Task: estimate the LDA on r²SCAN+rVV10 geometries result for a free-standing (001) film of 6 cation layers cut from polar orthorhombic (Pca21) ZrO2 (polar axis c, with 2 × (O replaced by NH) on each face per 27 Å² cell, faces named by its polarization as cut) (remark: not checked against measurements; the film left that phase as it relaxed, and what it became depends on the search; rough, as the bare film leaves this phase).
Answer: ΔE per O → NH substitution vs. the bare slab (NH3 in, H2O out, negative if favorable) 0.926 eV

Task: estimate the HSE06 on r²SCAN+rVV10 geometries result for an unsupported 4-cation-layer (001) slab cleaved from ferroelectric o-HfO2 (Pca21) (polar direction c, 26 Å² surface cell with 1 F⁻ attached to the positive face and 1 O exchanged for F on the negative face) (remark: not checked against measurements; rough, as the bare film leaves this phase).
Answer: formation energy per surface charge pair from the bare film and HF, with H2O as byproduct (negative values are favorable) -1.226 eV